DFT results

rhombohedral LiAlW₄Si₇N₁₆ in R3m, temperature: 300
functional: Boltzmann equation in PET-MAD, on a structure that the potential relaxed and DFT didn't
κ_C/(κ_P + κ_C) at 300 K (phonon BTE, ML potential): 1.29 %
Γ_4ph/Γ_total of heat-carrying modes (300 K, BTE, ML potential): 1.7 %
Λ at κ_cum/κ_L = 0.5 (MLP-based phonon BTE, 300 K): 243.4 nm
lattice thermal conductivity κ_a at 300 K (Boltzmann transport, ML potential): 128.80 W/m·K
κ_lat along the b axis at 300 K from the phonon Boltzmann equation with a machine-learned potential: 128.80 W/m·K
lattice contribution to the c-axis thermal conductivity at 300 K from Boltzmann transport theory with a machine learning potential (MLP): 3.42 W/m·K

rhombohedral Mg₄VO₅ in R3̄m, temperature: 300
functional: Boltzmann equation in PET-OMat, on a structure that the potential relaxed and DFT didn't
κ_C/(κ_P + κ_C) at 300 K (phonon BTE, ML potential): 3.34 %
Γ_4ph/Γ_total of heat-carrying modes (300 K, BTE, ML potential): 10.7 %
Λ at κ_cum/κ_L = 0.5 (MLP-based phonon BTE, 300 K): 16.7 nm
lattice thermal conductivity κ_a at 300 K (Boltzmann transport, ML potential): 22.74 W/m·K
κ_lat along the b axis at 300 K from the phonon Boltzmann equation with a machine-learned potential: 22.74 W/m·K
lattice contribution to the c-axis thermal conductivity at 300 K from Boltzmann transport theory with a machine learning potential (MLP): 15.58 W/m·K

hexagonal CuAlO₂ (copper aluminum dioxide) in P6₃/mmc, temperature: 300
functional: Boltzmann equation in PET-MAD, on a structure that the potential relaxed and DFT didn't
κ_C/(κ_P + κ_C) at 300 K (phonon BTE, ML potential): 0.58 %
Γ_4ph/Γ_total of heat-carrying modes (300 K, BTE, ML potential): 7.0 %
Λ at κ_cum/κ_L = 0.5 (MLP-based phonon BTE, 300 K): 75.0 nm
lattice thermal conductivity κ_a at 300 K (Boltzmann transport, ML potential): 53.91 W/m·K
κ_lat along the b axis at 300 K from the phonon Boltzmann equation with a machine-learned potential: 53.91 W/m·K
lattice contribution to the c-axis thermal conductivity at 300 K from Boltzmann transport theory with a machine learning potential (MLP): 64.45 W/m·K
observed: CuAlO2 (delafossite, R-3m): thermal conductivity = 3.5 W/(m K) (298 K)

Be4SiP2Se3 in I-4m2, temperature: 300
functional: Boltzmann equation in PET-MAD, on a structure that the potential relaxed and DFT didn't
κ_C/(κ_P + κ_C) at 300 K (phonon BTE, ML potential): 0.25 %
Γ_4ph/Γ_total of heat-carrying modes (300 K, BTE, ML potential): 5.7 %
Λ at κ_cum/κ_L = 0.5 (MLP-based phonon BTE, 300 K): 156.4 nm
lattice thermal conductivity κ_a at 300 K (Boltzmann transport, ML potential): 72.06 W/m·K
κ_lat along the b axis at 300 K from the phonon Boltzmann equation with a machine-learned potential: 72.06 W/m·K
lattice contribution to the c-axis thermal conductivity at 300 K from Boltzmann transport theory with a machine learning potential (MLP): 34.94 W/m·K

Mg4NiO5 in I4/mmm, temperature: 300, grain: 20
functional: Boltzmann equation in PET-OMat, on a structure that the potential relaxed and DFT didn't
κ_C/(κ_P + κ_C) at 300 K (phonon BTE, ML potential): 3.25 %
Γ_4ph/Γ_total of heat-carrying modes (300 K, BTE, ML potential): 7.4 %
Λ at κ_cum/κ_L = 0.5 (MLP-based phonon BTE, 300 K): 33.9 nm
lattice thermal conductivity κ_a at 300 K (Boltzmann transport, ML potential): 23.68 W/m·K
κ_lat along the b axis at 300 K from the phonon Boltzmann equation with a machine-learned potential: 23.68 W/m·K
lattice contribution to the c-axis thermal conductivity at 300 K from Boltzmann transport theory with a machine learning potential (MLP): 16.65 W/m·K

orthorhombic Y₂TeSe₂ in Immm, temperature: 300
functional: Boltzmann equation in PET-MAD, on a structure that the potential relaxed and DFT didn't
κ_C/(κ_P + κ_C) at 300 K (phonon BTE, ML potential): 3.35 %
Γ_4ph/Γ_total of heat-carrying modes (300 K, BTE, ML potential): 17.2 %
Λ at κ_cum/κ_L = 0.5 (MLP-based phonon BTE, 300 K): 18.2 nm
lattice thermal conductivity κ_a at 300 K (Boltzmann transport, ML potential): 4.25 W/m·K
κ_lat along the b axis at 300 K from the phonon Boltzmann equation with a machine-learned potential: 4.56 W/m·K
lattice contribution to the c-axis thermal conductivity at 300 K from Boltzmann transport theory with a machine learning potential (MLP): 2.21 W/m·K

B-Nb2O5 in C2/c, temperature: 300
functional: Boltzmann equation in PET-MAD, on a structure that the potential relaxed and DFT didn't
κ_C/(κ_P + κ_C) at 300 K (phonon BTE, ML potential): 10.00 %
Γ_4ph/Γ_total of heat-carrying modes (300 K, BTE, ML potential): 6.0 %
Λ at κ_cum/κ_L = 0.5 (MLP-based phonon BTE, 300 K): 18.1 nm
lattice thermal conductivity κ_a at 300 K (Boltzmann transport, ML potential): 5.17 W/m·K
κ_lat along the b axis at 300 K from the phonon Boltzmann equation with a machine-learned potential: 4.72 W/m·K
lattice contribution to the c-axis thermal conductivity at 300 K from Boltzmann transport theory with a machine learning potential (MLP): 6.15 W/m·K
observed: Nb2O5 (amorphous): thermal conductivity = 1.1 W/(m K) (film, 298 K, after heating to 500 C, picosecond thermoreflectance), thermal conductivity = 1 W/(m K) (film, 298 K, before heating, picosecond thermoreflectance)

TlCuCd2As2Se6 in I-42m, temperature: 300
functional: Boltzmann equation in PET-MAD, on a structure that the potential relaxed and DFT didn't
κ_C/(κ_P + κ_C) at 300 K (phonon BTE, ML potential): 44.21 %
Γ_4ph/Γ_total of heat-carrying modes (300 K, BTE, ML potential): 19.1 %
Λ at κ_cum/κ_L = 0.5 (MLP-based phonon BTE, 300 K): 3.4 nm
lattice thermal conductivity κ_a at 300 K (Boltzmann transport, ML potential): 0.32 W/m·K
κ_lat along the b axis at 300 K from the phonon Boltzmann equation with a machine-learned potential: 0.32 W/m·K
lattice contribution to the c-axis thermal conductivity at 300 K from Boltzmann transport theory with a machine learning potential (MLP): 0.32 W/m·K

Ag3TaTe4 in P-43m, temperature: 300
functional: Boltzmann equation in PET-MAD, on a structure that the potential relaxed and DFT didn't
κ_C/(κ_P + κ_C) at 300 K (phonon BTE, ML potential): 10.68 %
Γ_4ph/Γ_total of heat-carrying modes (300 K, BTE, ML potential): 48.9 %
Λ at κ_cum/κ_L = 0.5 (MLP-based phonon BTE, 300 K): 24.1 nm
lattice thermal conductivity κ_a at 300 K (Boltzmann transport, ML potential): 0.67 W/m·K
κ_lat along the b axis at 300 K from the phonon Boltzmann equation with a machine-learned potential: 0.67 W/m·K
lattice contribution to the c-axis thermal conductivity at 300 K from Boltzmann transport theory with a machine learning potential (MLP): 0.67 W/m·K

Mg2CdAs2 in I41/acd, temperature: 300
functional: Boltzmann equation in PET-MAD, on a structure that the potential relaxed and DFT didn't
κ_C/(κ_P + κ_C) at 300 K (phonon BTE, ML potential): 27.24 %
Γ_4ph/Γ_total of heat-carrying modes (300 K, BTE, ML potential): 6.5 %
Λ at κ_cum/κ_L = 0.5 (MLP-based phonon BTE, 300 K): 93.3 nm
lattice thermal conductivity κ_a at 300 K (Boltzmann transport, ML potential): 0.90 W/m·K
κ_lat along the b axis at 300 K from the phonon Boltzmann equation with a machine-learned potential: 0.90 W/m·K
lattice contribution to the c-axis thermal conductivity at 300 K from Boltzmann transport theory with a machine learning potential (MLP): 0.98 W/m·K

monoclinic BaCaMgWN₄ in P2₁/c, temperature: 300
functional: Boltzmann equation in PET-OMat, on a structure that the potential relaxed and DFT didn't
κ_C/(κ_P + κ_C) at 300 K (phonon BTE, ML potential): 19.55 %
Γ_4ph/Γ_total of heat-carrying modes (300 K, BTE, ML potential): 15.6 %
Λ at κ_cum/κ_L = 0.5 (MLP-based phonon BTE, 300 K): 10.8 nm
lattice thermal conductivity κ_a at 300 K (Boltzmann transport, ML potential): 1.33 W/m·K
κ_lat along the b axis at 300 K from the phonon Boltzmann equation with a machine-learned potential: 2.40 W/m·K
lattice contribution to the c-axis thermal conductivity at 300 K from Boltzmann transport theory with a machine learning potential (MLP): 1.87 W/m·K

cubic Pb₂Lu₂O₇ in Fd3̄m, temperature: 300
functional: Boltzmann equation in PET-MAD, on a structure that the potential relaxed and DFT didn't
κ_C/(κ_P + κ_C) at 300 K (phonon BTE, ML potential): 17.08 %
Γ_4ph/Γ_total of heat-carrying modes (300 K, BTE, ML potential): 8.2 %
Λ at κ_cum/κ_L = 0.5 (MLP-based phonon BTE, 300 K): 26.9 nm
lattice thermal conductivity κ_a at 300 K (Boltzmann transport, ML potential): 3.19 W/m·K
κ_lat along the b axis at 300 K from the phonon Boltzmann equation with a machine-learned potential: 3.19 W/m·K
lattice contribution to the c-axis thermal conductivity at 300 K from Boltzmann transport theory with a machine learning potential (MLP): 3.19 W/m·K

orthorhombic ordered Cs₁.₅Rb₀.₅HfO₃ in Ama2, temperature: 300
functional: Boltzmann equation in PET-MAD, on a structure that the potential relaxed and DFT didn't
κ_C/(κ_P + κ_C) at 300 K (phonon BTE, ML potential): 34.00 %
Γ_4ph/Γ_total of heat-carrying modes (300 K, BTE, ML potential): 17.0 %
Λ at κ_cum/κ_L = 0.5 (MLP-based phonon BTE, 300 K): 2.4 nm
lattice thermal conductivity κ_a at 300 K (Boltzmann transport, ML potential): 1.72 W/m·K
κ_lat along the b axis at 300 K from the phonon Boltzmann equation with a machine-learned potential: 0.63 W/m·K
lattice contribution to the c-axis thermal conductivity at 300 K from Boltzmann transport theory with a machine learning potential (MLP): 0.58 W/m·K

cubic CsAgSiTe₃ in P2₁3, temperature: 300
functional: Boltzmann equation in PET-MAD, on a structure that the potential relaxed and DFT didn't
κ_C/(κ_P + κ_C) at 300 K (phonon BTE, ML potential): 77.29 %
Γ_4ph/Γ_total of heat-carrying modes (300 K, BTE, ML potential): 9.2 %
Λ at κ_cum/κ_L = 0.5 (MLP-based phonon BTE, 300 K): 6.4 nm
lattice thermal conductivity κ_a at 300 K (Boltzmann transport, ML potential): 0.15 W/m·K
κ_lat along the b axis at 300 K from the phonon Boltzmann equation with a machine-learned potential: 0.15 W/m·K
lattice contribution to the c-axis thermal conductivity at 300 K from Boltzmann transport theory with a machine learning potential (MLP): 0.15 W/m·K

rhombohedral Li₆TaTe₄I₃ in R3, temperature: 300
functional: Boltzmann equation in PET-MAD, on a structure that the potential relaxed and DFT didn't
κ_C/(κ_P + κ_C) at 300 K (phonon BTE, ML potential): 8.30 %
Γ_4ph/Γ_total of heat-carrying modes (300 K, BTE, ML potential): 24.3 %
Λ at κ_cum/κ_L = 0.5 (MLP-based phonon BTE, 300 K): 48.2 nm
lattice thermal conductivity κ_a at 300 K (Boltzmann transport, ML potential): 1.17 W/m·K
κ_lat along the b axis at 300 K from the phonon Boltzmann equation with a machine-learned potential: 1.17 W/m·K
lattice contribution to the c-axis thermal conductivity at 300 K from Boltzmann transport theory with a machine learning potential (MLP): 1.26 W/m·K

tetragonal ZnGa₂GeN₄ in I4̄, temperature: 300
functional: Boltzmann equation in PET-MAD, on a structure that the potential relaxed and DFT didn't
κ_C/(κ_P + κ_C) at 300 K (phonon BTE, ML potential): 0.20 %
Γ_4ph/Γ_total of heat-carrying modes (300 K, BTE, ML potential): 3.5 %
Λ at κ_cum/κ_L = 0.5 (MLP-based phonon BTE, 300 K): 296.4 nm
lattice thermal conductivity κ_a at 300 K (Boltzmann transport, ML potential): 86.48 W/m·K
κ_lat along the b axis at 300 K from the phonon Boltzmann equation with a machine-learned potential: 86.48 W/m·K
lattice contribution to the c-axis thermal conductivity at 300 K from Boltzmann transport theory with a machine learning potential (MLP): 83.73 W/m·K

monoclinic Cs₃ScB₂O₆ in P2₁, temperature: 300
functional: Boltzmann equation in PET-MAD, on a structure that the potential relaxed and DFT didn't
κ_C/(κ_P + κ_C) at 300 K (phonon BTE, ML potential): 43.67 %
Γ_4ph/Γ_total of heat-carrying modes (300 K, BTE, ML potential): 19.5 %
Λ at κ_cum/κ_L = 0.5 (MLP-based phonon BTE, 300 K): 7.3 nm
lattice thermal conductivity κ_a at 300 K (Boltzmann transport, ML potential): 0.51 W/m·K
κ_lat along the b axis at 300 K from the phonon Boltzmann equation with a machine-learned potential: 0.59 W/m·K
lattice contribution to the c-axis thermal conductivity at 300 K from Boltzmann transport theory with a machine learning potential (MLP): 0.36 W/m·K

rhombohedral HgNiO₂ in R3̄m, temperature: 300
functional: Boltzmann equation in PET-OMat, on a structure that the potential relaxed and DFT didn't
κ_C/(κ_P + κ_C) at 300 K (phonon BTE, ML potential): 0.65 %
Γ_4ph/Γ_total of heat-carrying modes (300 K, BTE, ML potential): 7.3 %
Λ at κ_cum/κ_L = 0.5 (MLP-based phonon BTE, 300 K): 67.7 nm
lattice thermal conductivity κ_a at 300 K (Boltzmann transport, ML potential): 14.07 W/m·K
κ_lat along the b axis at 300 K from the phonon Boltzmann equation with a machine-learned potential: 14.07 W/m·K
lattice contribution to the c-axis thermal conductivity at 300 K from Boltzmann transport theory with a machine learning potential (MLP): 28.41 W/m·K

trigonal CrTaSiO₆ in P3̄1c, temperature: 300
functional: Boltzmann equation in PET-OMat, on a structure that the potential relaxed and DFT didn't
κ_C/(κ_P + κ_C) at 300 K (phonon BTE, ML potential): 2.18 %
Γ_4ph/Γ_total of heat-carrying modes (300 K, BTE, ML potential): 2.5 %
Λ at κ_cum/κ_L = 0.5 (MLP-based phonon BTE, 300 K): 80.5 nm
lattice thermal conductivity κ_a at 300 K (Boltzmann transport, ML potential): 18.53 W/m·K
κ_lat along the b axis at 300 K from the phonon Boltzmann equation with a machine-learned potential: 18.53 W/m·K
lattice contribution to the c-axis thermal conductivity at 300 K from Boltzmann transport theory with a machine learning potential (MLP): 18.91 W/m·K

orthorhombic HfTaFeCuSn₂ in Pmm2, temperature: 300
functional: Boltzmann equation in PET-MAD, on a structure that the potential relaxed and DFT didn't
κ_C/(κ_P + κ_C) at 300 K (phonon BTE, ML potential): 0.75 %
Γ_4ph/Γ_total of heat-carrying modes (300 K, BTE, ML potential): 4.0 %
Λ at κ_cum/κ_L = 0.5 (MLP-based phonon BTE, 300 K): 54.9 nm
lattice thermal conductivity κ_a at 300 K (Boltzmann transport, ML potential): 11.20 W/m·K
κ_lat along the b axis at 300 K from the phonon Boltzmann equation with a machine-learned potential: 11.24 W/m·K
lattice contribution to the c-axis thermal conductivity at 300 K from Boltzmann transport theory with a machine learning potential (MLP): 7.87 W/m·K

monoclinic GdSiBO₅ in P2₁/c, temperature: 300
functional: Boltzmann equation in PET-OMat, on a structure that the potential relaxed and DFT didn't
κ_C/(κ_P + κ_C) at 300 K (phonon BTE, ML potential): 6.27 %
Γ_4ph/Γ_total of heat-carrying modes (300 K, BTE, ML potential): 2.2 %
Λ at κ_cum/κ_L = 0.5 (MLP-based phonon BTE, 300 K): 48.1 nm
lattice thermal conductivity κ_a at 300 K (Boltzmann transport, ML potential): 5.75 W/m·K
κ_lat along the b axis at 300 K from the phonon Boltzmann equation with a machine-learned potential: 6.83 W/m·K
lattice contribution to the c-axis thermal conductivity at 300 K from Boltzmann transport theory with a machine learning potential (MLP): 5.72 W/m·K

orthorhombic TlAuS in Pmma, temperature: 300
functional: Boltzmann equation in PET-MAD, on a structure that the potential relaxed and DFT didn't
κ_C/(κ_P + κ_C) at 300 K (phonon BTE, ML potential): 15.79 %
Γ_4ph/Γ_total of heat-carrying modes (300 K, BTE, ML potential): 23.8 %
Λ at κ_cum/κ_L = 0.5 (MLP-based phonon BTE, 300 K): 2.8 nm
lattice thermal conductivity κ_a at 300 K (Boltzmann transport, ML potential): 0.80 W/m·K
κ_lat along the b axis at 300 K from the phonon Boltzmann equation with a machine-learned potential: 0.38 W/m·K
lattice contribution to the c-axis thermal conductivity at 300 K from Boltzmann transport theory with a machine learning potential (MLP): 0.48 W/m·K

tetragonal ordered Ba₀.₅Sr₀.₅Te in P4/mmm, temperature: 300
functional: Boltzmann equation in PET-MAD, on a structure that the potential relaxed and DFT didn't
κ_C/(κ_P + κ_C) at 300 K (phonon BTE, ML potential): 5.19 %
Γ_4ph/Γ_total of heat-carrying modes (300 K, BTE, ML potential): 15.2 %
Λ at κ_cum/κ_L = 0.5 (MLP-based phonon BTE, 300 K): 27.7 nm
lattice thermal conductivity κ_a at 300 K (Boltzmann transport, ML potential): 6.17 W/m·K
κ_lat along the b axis at 300 K from the phonon Boltzmann equation with a machine-learned potential: 6.17 W/m·K
lattice contribution to the c-axis thermal conductivity at 300 K from Boltzmann transport theory with a machine learning potential (MLP): 3.96 W/m·K

tetragonal Zr₂Ir₂SnTe in P4̄m2, temperature: 300
functional: Boltzmann equation in PET-MAD, on a structure that the potential relaxed and DFT didn't
κ_C/(κ_P + κ_C) at 300 K (phonon BTE, ML potential): 1.01 %
Γ_4ph/Γ_total of heat-carrying modes (300 K, BTE, ML potential): 4.6 %
Λ at κ_cum/κ_L = 0.5 (MLP-based phonon BTE, 300 K): 35.5 nm
lattice thermal conductivity κ_a at 300 K (Boltzmann transport, ML potential): 9.55 W/m·K
κ_lat along the b axis at 300 K from the phonon Boltzmann equation with a machine-learned potential: 9.55 W/m·K
lattice contribution to the c-axis thermal conductivity at 300 K from Boltzmann transport theory with a machine learning potential (MLP): 9.22 W/m·K

tetragonal MgP₂N₄ in I4̄, temperature: 300
functional: Boltzmann equation in PET-MAD, on a structure that the potential relaxed and DFT didn't
κ_C/(κ_P + κ_C) at 300 K (phonon BTE, ML potential): 1.00 %
Γ_4ph/Γ_total of heat-carrying modes (300 K, BTE, ML potential): 5.0 %
Λ at κ_cum/κ_L = 0.5 (MLP-based phonon BTE, 300 K): 132.7 nm
lattice thermal conductivity κ_a at 300 K (Boltzmann transport, ML potential): 28.52 W/m·K
κ_lat along the b axis at 300 K from the phonon Boltzmann equation with a machine-learned potential: 28.52 W/m·K
lattice contribution to the c-axis thermal conductivity at 300 K from Boltzmann transport theory with a machine learning potential (MLP): 27.86 W/m·K

Cs2Ag2ZrTe4 in P42/mcm, temperature: 300
functional: Boltzmann equation in PET-MAD, on a structure that the potential relaxed and DFT didn't
κ_C/(κ_P + κ_C) at 300 K (phonon BTE, ML potential): 10.53 %
Γ_4ph/Γ_total of heat-carrying modes (300 K, BTE, ML potential): 17.2 %
Λ at κ_cum/κ_L = 0.5 (MLP-based phonon BTE, 300 K): 15.6 nm
lattice thermal conductivity κ_a at 300 K (Boltzmann transport, ML potential): 0.69 W/m·K
κ_lat along the b axis at 300 K from the phonon Boltzmann equation with a machine-learned potential: 0.69 W/m·K
lattice contribution to the c-axis thermal conductivity at 300 K from Boltzmann transport theory with a machine learning potential (MLP): 0.45 W/m·K

orthorhombic IrPTe in Pca2₁, temperature: 300
functional: Boltzmann equation in PET-MAD, on a structure that the potential relaxed and DFT didn't
κ_C/(κ_P + κ_C) at 300 K (phonon BTE, ML potential): 0.14 %
Γ_4ph/Γ_total of heat-carrying modes (300 K, BTE, ML potential): 6.3 %
Λ at κ_cum/κ_L = 0.5 (MLP-based phonon BTE, 300 K): 132.3 nm
lattice thermal conductivity κ_a at 300 K (Boltzmann transport, ML potential): 32.87 W/m·K
κ_lat along the b axis at 300 K from the phonon Boltzmann equation with a machine-learned potential: 28.87 W/m·K
lattice contribution to the c-axis thermal conductivity at 300 K from Boltzmann transport theory with a machine learning potential (MLP): 35.94 W/m·K

orthorhombic Th₄N₄S₃ in Amm2, temperature: 300
functional: Boltzmann equation in PET-MAD, on a structure that the potential relaxed and DFT didn't
κ_C/(κ_P + κ_C) at 300 K (phonon BTE, ML potential): 3.65 %
Γ_4ph/Γ_total of heat-carrying modes (300 K, BTE, ML potential): 7.0 %
Λ at κ_cum/κ_L = 0.5 (MLP-based phonon BTE, 300 K): 23.0 nm
lattice thermal conductivity κ_a at 300 K (Boltzmann transport, ML potential): 8.18 W/m·K
κ_lat along the b axis at 300 K from the phonon Boltzmann equation with a machine-learned potential: 10.44 W/m·K
lattice contribution to the c-axis thermal conductivity at 300 K from Boltzmann transport theory with a machine learning potential (MLP): 3.00 W/m·K

tetragonal ZnAl₂GeN₄ in I4̄2m, temperature: 300
functional: Boltzmann equation in PET-MAD, on a structure that the potential relaxed and DFT didn't
κ_C/(κ_P + κ_C) at 300 K (phonon BTE, ML potential): 0.23 %
Γ_4ph/Γ_total of heat-carrying modes (300 K, BTE, ML potential): 2.6 %
Λ at κ_cum/κ_L = 0.5 (MLP-based phonon BTE, 300 K): 319.8 nm
lattice thermal conductivity κ_a at 300 K (Boltzmann transport, ML potential): 85.35 W/m·K
κ_lat along the b axis at 300 K from the phonon Boltzmann equation with a machine-learned potential: 85.35 W/m·K
lattice contribution to the c-axis thermal conductivity at 300 K from Boltzmann transport theory with a machine learning potential (MLP): 72.99 W/m·K

cubic MgMoO₄ (magnesium molybdate) in I4₁32, temperature: 300
functional: Boltzmann equation in PET-MAD, on a structure that the potential relaxed and DFT didn't
κ_C/(κ_P + κ_C) at 300 K (phonon BTE, ML potential): 44.44 %
Γ_4ph/Γ_total of heat-carrying modes (300 K, BTE, ML potential): 6.2 %
Λ at κ_cum/κ_L = 0.5 (MLP-based phonon BTE, 300 K): 25.6 nm
lattice thermal conductivity κ_a at 300 K (Boltzmann transport, ML potential): 1.55 W/m·K
κ_lat along the b axis at 300 K from the phonon Boltzmann equation with a machine-learned potential: 1.55 W/m·K
lattice contribution to the c-axis thermal conductivity at 300 K from Boltzmann transport theory with a machine learning potential (MLP): 1.55 W/m·K

MgZnO2 in P-4m2, temperature: 300
functional: Boltzmann equation in PET-MAD, on a structure that the potential relaxed and DFT didn't
κ_C/(κ_P + κ_C) at 300 K (phonon BTE, ML potential): 0.41 %
Γ_4ph/Γ_total of heat-carrying modes (300 K, BTE, ML potential): 6.0 %
Λ at κ_cum/κ_L = 0.5 (MLP-based phonon BTE, 300 K): 71.3 nm
lattice thermal conductivity κ_a at 300 K (Boltzmann transport, ML potential): 43.81 W/m·K
κ_lat along the b axis at 300 K from the phonon Boltzmann equation with a machine-learned potential: 43.81 W/m·K
lattice contribution to the c-axis thermal conductivity at 300 K from Boltzmann transport theory with a machine learning potential (MLP): 31.61 W/m·K

rhombohedral CaSnB₂O₆ in R3̄, temperature: 300
functional: Boltzmann equation in PET-MAD, on a structure that the potential relaxed and DFT didn't
κ_C/(κ_P + κ_C) at 300 K (phonon BTE, ML potential): 3.00 %
Γ_4ph/Γ_total of heat-carrying modes (300 K, BTE, ML potential): 4.0 %
Λ at κ_cum/κ_L = 0.5 (MLP-based phonon BTE, 300 K): 49.2 nm
lattice thermal conductivity κ_a at 300 K (Boltzmann transport, ML potential): 12.40 W/m·K
κ_lat along the b axis at 300 K from the phonon Boltzmann equation with a machine-learned potential: 12.40 W/m·K
lattice contribution to the c-axis thermal conductivity at 300 K from Boltzmann transport theory with a machine learning potential (MLP): 7.84 W/m·K